Cr$_{11}$Cs$_2$Rb$_8$Te$_{16}$(01$\bar{2}$) (No. 1) / r²SCAN / surface energy: 0.2 J/m2
chalcopyrite GeSb$_2$Zn(110) / r²SCAN / surface energy: 0.6 J/m2